Computed values

crystal; space group; system; functional; remark; result
formation of [NbO(C5H7O2)(OH)2(H2O)] from [NbO(OH)3(H2O)2] and C5H8O2 in aqueous solution with release of 2 H2O; -; ligand, in any protonation state: acetylacetonate; ωB97M-V/SMD//B3LYP-D4 with no outer waters; not checked against measurements, and ωB97M-V/SMD's mean absolute error on binding constants is 8.1 log units; "log10 equilibrium constant (25 °C) 6.3; standard Gibbs energy of reaction (Δ_rG°) at 25 °C -36.1 kJ/mol"
removal of one neutral oxygen atom from HNCO⁺ in vacuum to leave HNC⁺; -; parent molecule: isocyanic acid; ωB97M-V//ωB97X-D3(BJ); not checked against measurements; 0 K dissociation energy 6.44 eV
inward diffusion of O at the Rh(110) surface; -; 1.6 O atoms/nm², from its most stable site up to 2.15 Å deep to that 2.15 to 4.3 Å deep; RPBE on rescaled rev-vdW-DF2 geometries; -; ZPE-uncorrected overall barrier 1.22 eV
amorphous In2O3; -; O atom (bonded to 3 In at 2.10 to 2.16 Å), defect-free, quenched sample 3; HSE06 on r²SCAN geometries; "such values missed their lab check; a learned potential made the glass"; ¹⁷O quadrupole coupling C_Q (eQV_zz/h) 4.19 MHz
α-cristobalite SiO2(101) with 4.9 ≡Si-OH per nm² (one OH per surface Si bearing it); -; "etch step (*CH2)(*O)2SiF + CH3F(g) → (*O)2SiF2 + *CH2(CH3) (CH3F breaking the Si-C back bond; CH2 in place of one of the site's O neighbours), A = 1.63 nm² per surface cell"; RPBE//r²SCAN+rVV10; r2SCAN+rVV10 missed its lab check on barriers; "activation energy from the adsorbed state 3.46 eV; energy of the transition state relative to the isolated reactants 3.41 eV"
the aqueous equilibrium [Bi(H2PO4)(H2O)7]²⁺ ⇌ [Bi(H2PO4)(OH)(H2O)4]⁺ + 2 H2O + H⁺; -; ligand, in any protonation state: phosphate; LC-ωPBE-D3(BJ)/SMD//B3LYP-D4 with no outer waters and a literature proton hydration energy; "the same calculation in ωB97M-V/SMD missed its lab check; the method's mean absolute error on like measurements is 4.1 log units"; acidity constant pK_a at 25 °C -2.9
anatase TiO2; I41/amd; Si on Ti's site; DD-RSH-CAM; this charge state isn't settled; "d_NN(Si–O) at q = 0 1.77 Å; Si dopant offset from the lattice site at q = 0 0.00 Å"
disordered RuO2 adlayer on Ru(0001) with surface OH coverage of 3.8 per nm² (model of native RuOx on Ru); -; "HfCl4 adsorbed on a full inhibitor layer of bis(dimethylamino)dimethylsilane (bound by SiMe2(NMe2)2 + H* → SiC4H12N* + C2H7N; 1.9 per nm²), less one molecule per cell,, at a gas pressure of 10 Pa, in a 1.57 nm² simulation cell"; transition-state theory on optB88-vdW//r²SCAN+rVV10; "not checked against measurements; its electronic state is in doubt; one patch of a glass that a learned potential made; with estimated vibrations"; log10 of the equilibrium fractional coverage of the molecular (non-dissociated) precursor state at 250 °C, ignoring its reactions 0.0
gas-phase ion-pair formation e⁻ + TiCl4(NMe3) → TiCl4⁻ + NMe3⁺ + e⁻; -; -; PBE0-D3(BJ)//ωB97X-D3(BJ); not checked against measurements; thermochemical threshold at 0 K 5.43 eV
N2 O1 Si2; Cmc2_1, no. 36; boron atom occupying a silicon lattice site (BSi), charge 0, spin 1/2, about C1 symmetry, nucleus: Si with 1 O at 1.61 Å and 3 N at 1.69 to 1.81 Å, 1.81 Å from the atom with the most spin, mean of 2 alike; PBEsol on HSE06 geometries; -; site spin magnetisation (Voronoi-cell integration) 0.001 electrons
monoclinic ZrO2; -; sulfur atom occupying an oxygen lattice site (SO), 3-fold Zr-coordinated O site, mean distance 2.09 Å, total magnetic moment 0 μB for q = 0 and 1 μB for q = -1; DD-r²SCAN; such values missed their lab check; "lattice relaxation energy in charge state 0, starting from the relaxed structure of charge state -1 0.88 eV; Huang–Rhys factor for lattice relaxation after the charge-state change -1 → 0, evaluated in charge state 0 18; effective vibrational quantum ħΩ at charge 0 along the generalized coordinate Q between charge states 0 and -1 40 meV; effective vibrational quantum ħΩ at charge -1 along the generalized coordinate Q between charge states 0 and -1 35 meV"
fluorosilicate glass (SiOF) with 7% F (modelled as Si36F8O68); -; reaction Si-O + H2O → Si-OH + H-O of one molecule with one Si-O bond, at one 1.62 Å bond picked as typical, with the attacked Si bonded to 4 O, and the leaving O to 2 Si at an angle of 150° to the bond, with the molecule beside it, before it reacts; r²SCAN+rVV10; the glass is a bond-switching model; "partial charge of the attacked silicon from Bader analysis 3.28 e; Bader charge of the leaving oxygen -1.64 e; QTAIM charge of the molecule's O atom -1.25 e; transferred-H Bader charge 0.61 e"
Σ = 5 (210)/[001] symmetric tilt grain boundary of FCC Al; -; -; DFT (r2SCAN); this method missed its lab check; "GB energy 0.65 J m⁻²; excess volume per area, ΔV/A 0.49 Å"
Pbca-HfO2 (antipolar orthorhombic polymorph); -; in-plane lattice fixed to the polar phase's (001) plane at +2% biaxial strain, most stable orientation of this phase; HSE06 on r²SCAN+rVV10 geometries; not checked against measurements; calculated energy gap 5.98 eV
amorphous InGaZnO4 with a low mass density of 4.75 g cm⁻³; -; "metal with a share of the trapped electrons at an O vacancy holding one H (charge -1; with two electrons trapped on metals)"; DFT (r2SCAN); "such values missed their lab check; a learned potential made the glass; some sites may ionize in a larger cell; most sites are probably less stable than at charge +1"; "absolute ⁶⁷Zn C_Q (mean of 4 sites where that metal is Zn) 27.0 MHz; min abs(C_Q) of ⁶⁷Zn over 4 sites where the atom is Zn 12.3 MHz; ⁶⁷Zn NMR quadrupolar coupling magnitude abs(C_Q), highest of 4 Zn sites 47.8 MHz; 1σ dispersion in the magnitude of C_Q (e²qQ/h) for ⁶⁷Zn over 4 zinc sites 17.1 MHz"
H–Si(111) (one H on each surface Si); -; ordered monolayer of the alkyne C10H18 (Si-H* + R-C≡CH → Si-CH=CHR*, R = octyl), coverage 3.13 molecules nm⁻², 2 per surface cell; r²SCAN+rVV10 on rev-vdW-DF2 geometries; not checked against measurements; grafting energy per molecule from the vapour onto the ungrafted surface (favourable when negative) -2.57 eV
the gas-phase dissociative electron attachment e⁻ + ZnMeI → ZnMe⁻ + I; -; -; B2GP-PLYP-D3(BJ)//ωB97X-D3(BJ); not checked against measurements; thermochemical threshold at 0 K 2.69 eV
amorphous oxide of In and Ga in the atomic ratio 1:1; -; "O atom (neighbours In at 2.11 Å (which has 4 O), In at 2.11 Å (6 O), In at 2.12 Å (6 O); 2.83 Å from the defect) at an O vacancy holding one H (charge -1; as H on metal; the missing O was bonded to 2 In and 1 Ga; nearest metals In at 1.8 Å, In at 2.1 Å, Ga at 2.1 Å, In at 3.7 Å and Ga at 3.7 Å)"; HSE06 on r²SCAN geometries; "such values missed their lab check; a learned potential made the glass; metals trap two of the electrons, and in HSE06 such forms are almost never as stable as charge +1"; "¹⁷O quadrupole coupling C_Q (eQV_zz/h) 4.66 MHz; quadrupole asymmetry parameter η 0.57"
lone nickel atom on a free-standing one-layer 1T-PtS2 membrane with one missing S atom in the top face; -; -; RPBE on r²SCAN+rVV10 geometries; "not checked against measurements; assumes that the spin changes freely"; "activation energy for passing through the sheet from above, starting from the landing site 2.38 eV; crossing barrier from the lower face to the upper face, with the landed adatom as initial state 1.47 eV"
reaction cyclo[C(CH2CH3)(SiCl)CHCHCHCH]* → (EtCp)* + SiCl* on Ni/Si-terminated NiSi(010) (axes b < a < c); -; -; RPBE//rev-vdW-DF2; not checked against measurements; surface reaction energy ΔE, each adsorbate in its own cell -0.61 eV
gas-phase protolysis Rh(acac)(cod) + HI → Rh(cod)I + Hacac; -; Hacac: acetylacetone (enol), acac: acetylacetonate, cod: 1,5-cyclooctadiene; ωB97X-D3(BJ); -; "change in entropy from reactants to products at 298 K and 1 bar 54.3 J/(mol K); ΣZPE(products) − ΣZPE(reactants) 11.9 kJ/mol"
amorphous indium gallium zinc oxide with an atomic ratio of In:Ga:Zn = 1:3:2; -; "Zn atom (bonded to 4 O; to 5 O without the defect; 2.53 Å from the defect) at an O vacancy (charge +2; the missing O was bonded to 2 In, 1 Ga and 1 Zn; nearest metals Ga at 2.1 Å, In at 2.3 Å, Zn at 2.5 Å, In at 2.7 Å and Ga at 3.6 Å)"; DFT (r2SCAN); "not checked against measurements; a learned potential made the glass; includes a lasting rearrangement of the glass; without the cell's charged background, about 0.2 eV higher per unit of positive charge; with the core hole its sign may differ"; "initial-state zinc 1s core-electron binding energy minus its mean value in the film without defects 0.26 eV; Zn 1s BE shift (initial state only, same atom, defective minus pristine) 0.29 eV"
HfCp2Me2 adsorbed on bare Mo(110); -; molecular adsorption, coverage 0.89 nm⁻²; r²SCAN+rVV10; "this method missed its lab check; partly dissociated, with a bond stretched by over 18%; at best metastable, as a reacted form is lower in r2SCAN+rVV10"; E_ads (negative for stable adsorption) -2.78 eV
Ru(0001) (clean); -; "band of the rock of CH3 bonded to N (mixed with the antisymmetric N-C stretch of CH3 bonded to N; the 3rd highest in wavenumber of 4 such; 2 modes per cell) at the reacting site after the step Hf(NMe2)4 → Hf(NMe2)3* + NMe2*, A_cell = 1.0 nm²"; r²SCAN+rVV10; "not checked against measurements; the product may have lower forms"; I_IR per cell (E ⊥ surface) 0.0 km/mol
wet-etch step in which aqueous F⁻ breaks the Si-O bond of the SiO2 cluster model Si(OSiH3)(OH)F-OSiH3; -; extra explicit waters: 3, etchant: 1 M, mechanism: associative; DLPNO-CCSD(T)/CBS//B3LYP-D4 plus ωB97M-V/SMD solvation; this method missed its lab check; "relative Gibbs energy of the pre-reactive complex (25 °C, separated reactants as zero) 21.8 kJ/mol; G_rel of the 1st TS (forming Si–F bond, 25 °C, zero at separated reactants) 35.2 kJ/mol; ΔG(INT) vs. separated reactants (adduct, 25 °C) 4.5 kJ/mol; G(TS2) − G(separated reactants) for the Si–O bond-breaking step at 25 °C 75.4 kJ/mol; Gibbs free energy of the product complex relative to the separated reactants at 25 °C 18.4 kJ/mol"
amorphous In-Ga-Zn oxide (In:Ga:Zn = 2:1:2); -; Ga atom (bonded to 4 O at 1.82 to 1.87 Å), defect-free, quenched sample 1; LAK on r²SCAN geometries; "such values missed their lab check; a learned potential made the glass"; ⁷¹Ga C_Q 11.1 MHz
N vacancy in TaN(001)/a-Al2O3/TaN(001) with Δn_O = +4.8 nm⁻²; -; electrode plane in contact with the oxide, interface 1, first shell of 5 Ta, defect coverage 8.0×10¹³ cm⁻²; DFT (PBEsol); "one site in one model; includes a wider rearrangement of the stack; not checked against measurements"; formation energy with the electron reservoir at the electrode Fermi level and N2 molecules as the atomic reservoir 2.04 eV
amorphous In-Ga-Zn oxide (In:Ga:Zn = 1:3:6); -; Zn atom (bonded to 5 O at 1.95 to 2.31 Å), defect-free, quenched sample 2; LAK on r²SCAN geometries; "such values missed their lab check; a learned potential made the glass; the sign means little, as η is near 1"; ⁶⁷Zn quadrupolar coupling constant C_Q -11.5 MHz
substitutional C on the N site (C_N) in freestanding monolayer h-BN; -; -; dielectric-dependent range-separated hybrid r²SCAN; -; "most stable charge state for E_F at midgap 0.00 e; largest stable q (signed) 1 e; lower limit of the stable charge-state range -1 e"
H-transfer step from adsorbed CH3NCHO to the Cu(111) surface, CH3NCHO* → CH3NCO* + H*; -; -; rev-vdW-DF2; this method missed its lab check; E_a from the adsorbed reactant 1.33 eV
gas-phase bond fission of TaOBr yielding TaBr + O; -; -; B2GP-PLYP-D3(BJ)//ωB97X-D3(BJ); "not checked against measurements; a ground state's spin is unsure; spin-contaminated"; bond cleavage energy at 0 K 8.18 eV
hydrogen interstitial (H_i) in amorphous Ga-Zn oxide with Ga:Zn = 1:1; -; structure 6, 162 atoms per cell, E_F = E_C, μ = ½E(H2); hybrid DFT (HSE06); "a learned potential made the glass; the activation energy is too high, to judge by measurements"; E_f + E_m (lowest formation energy, long-range migration barrier), q = +1 0.92 eV